Calculated properties

- single Co atom on freestanding 1H-MoSe2 monolayer with two adjacent Se column vacancies (four Se atoms missing), where it lands: r2SCAN+rVV10 (remark: this method missed its lab check) d⊥ from the sheet mid-plane 1.28 Å
- Mg-doped polar orthorhombic HfO2 (Pca2₁) with Mg on 3.12% of cation sites and charge-compensating vacancies on 1.56% of O sites, (001) film at -3% biaxial strain, one quasi-random Hf31MgO63 cell: HSE06 on r2SCAN+rVV10 geometries (remark: not checked against measurements) computed band-gap energy (counting any defect levels) 5.4 eV
- amorphous Si3N4 with 4.3 NH2 and 4.3 NH per nm², reaction N-H* + HfCp(OMe)3 → N-Hf(C5H5)(OMe)2* + MeOH (HfCp(OMe)3 = (cyclopentadienyl)trimethoxohafnium) at a full inhibitor layer of acetylacetone (enol) (bound by Hacac + NH2* → C5H7O2* + NH3; 3.4 per nm²), less one molecule per cell,, 1.16 nm² cell, gas at 10 Pa: transition-state theory on ωB97M-V//r2SCAN+rVV10 (remark: not checked against measurements; its edge-sharing tetrahedra may be unusually reactive; one patch of a glass that a learned potential made; the slab has a lower form; with estimated vibrations) Arrhenius activation energy of the reaction from the adsorbed state at 250 °C 1.64 eV, log10 of the rate constant from the adsorbed state in s⁻¹ at 250 °C -2.7, log10 of the back-reaction rate constant in s⁻¹ at 250 °C 7.3, log10 of the reaction probability per surface collision at 250 °C -18.0
- wurtzite AlN with In on 12.5% of the cation sites and La on 12.5% of the cation sites, stress-free, one quasi-random Al36In6La6N48 cell: r2SCAN static k value perpendicular to the c-axis at fixed strain 10.96, static dielectric constant parallel to c at constant strain, ε∥^S 13.23
- amorphous phase of In-Ga-Zn-O with 2:1:2 cation stoichiometry, Ga atom (neighbours O at 1.86, 1.89 and 1.90 Å; H at 1.60 Å; nearest metal Ga at 2.99 Å; 1.6 Å from the defect) at interstitial H (charge -1; as H on metal; nearest metals Ga at 1.6 Å, Ga at 2.1 Å, Zn at 2.9 Å, Ga at 3.2 Å and Ga at 3.2 Å): r2SCAN (remark: not checked against measurements; a learned potential made the glass; usually not the lowest form at this charge; without the cell's charged background, about 0.2 eV higher per unit of positive charge; with the core hole its sign may differ) initial-state Ga 1s core-level binding energy shift relative to the Ga average in the defect-free film 0.20 eV, initial-state Ga 1s core-level binding energy shift relative to the same atom in the defect-free structure -0.14 eV
- single N-for-O substitution in an amorphous oxide with cation composition In:Ga:Zn = 10:1:1, at an O site originally bonded to Ga at 1.83 Å, Zn at 1.94 Å, In at 2.13 Å, Fermi level at the conduction band minimum, against ½N2 and ½O2: HSE06 (remark: a learned potential made the glass; not checked against measurements, and a related check on crystals missed; a single hole may be bound too weakly; one site in one model; may include the glass's own relaxation) charged-state formation energy (q = 0) 4.66 eV
- Al(iPr-amd)(CH3)2* on the mixed Al/Ni termination of NiAl(110), iPr-amd: N,N'-diisopropylacetamidinate: rev-vdW-DF2 ΔE_ZPE upon adsorption 0 eV, q_ads (Bader) -0.10 e, work function change upon adsorption at one adsorbate per 1.64 nm² -0.11 eV, upper end of the adsorbate's harmonic vibrational spectrum 3029 cm-1
- B2H6 adsorbed on Si(100)-(2×1), with one H on each dimer atom, coverage 0.85 per nm², intact: rev-vdW-DF2//r2SCAN+rVV10 (remark: not checked against measurements) electronic adsorption energy ΔE_ads, exothermic negative -0.20 eV
- alpha-quartz O2Si [P3_221], Au interstitial: r2SCAN (remark: the spin is unsure; a lower state may be missing) unpaired electron count at charge +2 1, unpaired electron count at charge +1 0.0, unpaired electron count at charge -1 0.0, local magnetic moment on the Au atom in charge state +2, within its PAW sphere 0.53 μB
- adsorbed PCl3 on the hydroxylated (-111) surface of monoclinic ZrO2, with 4.5 bridging OH groups per nm², coverage 0.75 per nm², intact: RPBE-D3//r2SCAN+rVV10 (remark: not checked against measurements; at best metastable, as a reacted form is lower in r2SCAN+rVV10) electronic adsorption energy ΔE_ads, exothermic negative -0.60 eV
- unsupported 4-cation-layer (001) slab cleaved from ferroelectric o-HfO2 (Pca21), polar axis c, bare, faces named by its polarization as cut: r2SCAN+rVV10 (remark: not checked against measurements; the film left that phase as it relaxed, and what it became depends on the search) ⟨q_Bader⟩ of cations in cation layer 1 (numbered from the surface that P points to) 2.60 e, ⟨q_Bader⟩ of cations in cation layer 2 (numbered from the surface that P points to) 2.67 e, ⟨q_Bader⟩ of cations in cation layer 3 (numbered from the surface that P points to) 2.67 e, ⟨q_Bader⟩ of cations in cation layer 4 (numbered from the surface that P points to) 2.60 e
- the gas-phase dissociation CuFCl → CuCl + F: r2SCAN-D4//ωB97X-D3(BJ) (remark: not checked against measurements; an electronic state is unsure) bond dissociation energy at 0 K 3.81 eV
- F on O's site in amorphous In-Zn oxide (In:Zn = 2:1): r2SCAN (remark: a learned potential made the glass; not checked against measurements; the sites that gave a value needn't be typical) std. dev. of ΔEr among sites (O vacancy filling, reactant ½F2, charge state 0 to +1, Fermi level at the CB minimum) 0.54 eV
- gaseous RuO(OH)⁻, singlet, anion of: hydroxooxoruthenium: PBE0-D3(BJ)//ωB97X-D3(BJ) (remark: a ground state's spin is unsure) electronic energy of the quintet relative to the singlet -0.03 eV, S–T gap E_triplet − E_singlet (without ZPVE) 0.04 eV
- amorphous InGaZnO4 surface bearing 6.9 OH groups per nm², reaction O-H* + ZnEt2 → O-ZnEt* + C2H6 (first ligand exchange), 1.16 nm² cell: r2SCAN+rVV10 (remark: one patch of a glass that a learned potential made) Bader charge of the reacting H atom at the transition state 0.42 e, Bader charge of the reacting Zn atom at the transition state 1.00 e, Bader charge of the reacting C atom at the transition state -0.37 e
- isolated neutral Al–Zr diatomic system, lowest electronic state found: scalar-relativistic r2SCAN energy of the next electron configuration found above the lowest at 0.2 Å separation 0.69 eV, energy of the next electron configuration found above the lowest at 0.45 Å separation 0.69 eV, energy of the next electron configuration found above the lowest at 0.6 Å separation 0.31 eV, energy of the next electron configuration found above the lowest at 0.7 Å separation 0.69 eV, energy of the next electron configuration found above the lowest at 0.8 Å separation 0.82 eV, energy of the next electron configuration found above the lowest at 0.9 Å separation 0.87 eV
- AbA BaB configuration of single-layer WSSe atop single-layer MoSe2 with the Se face of the Se-W-S sandwich in contact, sites lettered from the bottom, anions in capitals, strained to a common lattice: r2SCAN+rVV10 (remark: not checked against measurements) Ev(Γ) vs. top-surface vacuum level -5.848 eV, layer 1 character of the valence-band maximum (bottom layer = 1) 16 %, layer 2 character of the valence-band maximum (bottom layer = 1) 84 %, conduction band minimum at 0.55 of the way along Γ–K relative to the top vacuum level -4.566 eV, fraction of the CBM probability density in layer 1 from the bottom 83 %, fraction of the CBM probability density in layer 2 from the bottom 17 %
- amorphous In-Zn-O with In:Zn = 1:2, O atom (bonded to 2 In and 2 Zn; 2.76 Å from the defect) at interstitial H (charge -1; as H on metal; nearest metals Zn at 1.6 Å, In at 2.0 Å, Zn at 2.3 Å, Zn at 2.8 Å and In at 3.3 Å): LAK on r2SCAN geometries (remark: such values missed their lab check; a learned potential made the glass; usually not the lowest form at this charge) NQCC C_Q for ¹⁷O 1.93 MHz
- amorphous phase of In-Ga-Zn-O with 1:1:2 cation stoichiometry, O atom (neighbours Ga at 1.87 Å (which has 4 O), Zn at 2.12 Å (4 O), Zn at 2.12 Å (4 O), In at 2.39 Å (6 O); 3.96 Å from the defect) at an O vacancy holding one H (charge +1; as H on metal; the missing O was bonded to 2 In and 2 Zn; nearest metals In at 1.9 Å, Zn at 2.5 Å, In at 2.6 Å, Zn at 3.0 Å and Zn at 3.4 Å): HSE06 ΔSCF on r2SCAN geometries (remark: not checked against measurements; a learned potential made the glass; without the cell's charged background, about 0.2 eV higher per unit of positive charge) ΔBE(O 1s) relative to the O mean in the defect-free film 0.06 eV
- the reaction TiCpCl3* + H* → TiCl3* + CpH* on Al-terminated γ-TiAl(110): optB88-vdW//rev-vdW-DF2 (remark: the same calculation in rev-vdW-DF2 missed its lab check; the path may rise further; only an estimate, as no saddle converged) activation barrier with respect to the separately adsorbed reactants 0.86 eV
- N2(ads) → 2 N(ads) on Rh(111) with 6.0 preadsorbed N atoms per nm², 1.01 nm² cell: RPBE//rev-vdW-DF2 (remark: the layer rearranges into a lower form than its reference; the layer has a lower arrangement that the search missed) reverse barrier referenced to the products adsorbed separately 1.79 eV
- HfSiO4 [I41/amd], vacancy of Si, net spin 1 μB at charge -3 and 0 μB at charge -4, in a metastable form at charge -4: HSE06 + one-dimensional multiphonon theory (remark: one charge is never the lowest (negative U); the carrier changes its orbital on the way; from an extrapolated curve; other routes probably dominate; depends on where the coupling is taken; such values missed their lab check badly, and real capture can be far faster) σp(T = 300 K) for direct multiphonon capture of a hole at a defect of charge -4 5.4e-20 cm², σp(T = 150 K) for direct multiphonon capture of a hole at a defect of charge -4 9.6e-21 cm², σp(T = 450 K) for direct multiphonon capture of a hole at a defect of charge -4 2.7e-19 cm², Cp (300 K, direct multiphonon capture, defect charge q = -4 before capture) 3.3e-13 cm³/s, activation energy of the hole capture cross section near 300 K for charge state -4 0.09 eV
- reaction Al(Cp)* → Al* + (Cp)* on Al-terminated θ-CuAl2(001): optB88-vdW//rev-vdW-DF2 (remark: this method puts whole depositions too far uphill) ΔEr (each adsorbed species calculated separately) -0.37 eV
- an isolated pair of neutral P and Cs atoms, lowest electronic state found, classical scattering by the repulsive part of the potential, by centre-of-mass energy: scalar-relativistic PBE0 (remark: not checked against measurements) momentum transfer cross-section σmt at a collision energy of 100 eV 4.73 Å², momentum transfer cross-section σmt at a collision energy of 300 eV 2.75 Å², momentum transfer cross-section σmt at a collision energy of 1000 eV 1.34 Å², momentum transfer cross-section σmt at a collision energy of 3000 eV 0.633 Å²
- Ir: TASK (remark: not checked against measurements) Sharvin conductance per unit area through the (001) plane 2.04 ×10¹⁵ S/m², Sharvin conductance per unit area through the (110) plane 2.03 ×10¹⁵ S/m², Sharvin conductance per unit area through the (111) plane 1.90 ×10¹⁵ S/m², orientation-averaged ballistic conductance per unit area 2.02 ×10¹⁵ S/m²
- the reaction Si3H8* + F* → SiH3SiH2SiH2* + HF* on Si-terminated IrSi(011) (axes b < a < c): harmonic transition-state theory on rev-vdW-DF2 (remark: this method missed its lab check on barriers; an adsorbate has partly split) log10(k_rev/s⁻¹) at 300 °C, per site at unit coverages -3.8
- fluorinated monoclinic HfO2(-111), with 18.3 F per nm², reaction Hf* + 4 F* + 4 CH3OH(g) → Hf vacancy + Hf(OCH3)4(g) + 4 HF(g) at a top Hf atom (originally bonded to already come out onto the surface, 6.3 Å from its site, and has 6 F), in a rebuilt form of the surface, 1.31 nm² cell: HSE06-D3(BJ)//r2SCAN+rVV10 (remark: r2SCAN+rVV10 missed its lab check on which materials etch; the surface has many rebuilt forms, and lower ones may exist; the surface is metastable, as it has a lower form) overall reaction energy per atom removed 4.34 eV
- gaseous Te(iPr)2⁺, doublet, cation of: diisopropyltellurium: ωB97X-D3(BJ) ZPE 5.128 eV
- B-doped wurtzite GaN with B on 16.7% of cation sites, (0001) film at -2% biaxial strain, one quasi-random Ga40B8N48 cell, lowest unconstrained path found for polarization reversal in 48 formula units: PBEsol (remark: not checked against measurements) energy barrier to polarisation reversal, ΔEb 114.1 meV per formula unit
- RuO4(ads) → RuO3(ads) + O(ads) on the Ru(10-11) surface: harmonic transition-state theory on rev-vdW-DF2 (remark: this method missed its lab check on barriers; it probably has a faster way to split) log10(kf/s⁻¹) at 200 °C 11.3, log10(kf/s⁻¹) at 300 °C 11.5, log10(kf/s⁻¹) at 400 °C 11.7, log10(k_rev/s⁻¹) at 300 °C, per site at unit coverages 7.4, log10 of the reactive sticking coefficient at 300 °C 0.0
- Cl loss from SiCl2N(CH3)2* to give SiClN(CH3)2* and Cl* on Si-terminated C49-TiSi2(021) (a axis shortest, b axis longest): r2SCAN+rVV10//rev-vdW-DF2 (remark: not checked against measurements) ΔEr (each adsorbed species calculated separately) -0.78 eV
- Dy2O3 [Ia-3], interstitial F: HSE06 (remark: a lower state may be missing; this method missed its lab check on levels) 300 K emission peak width (FWHM) for capture of a CBM electron by the 0 charge state 0.66 eV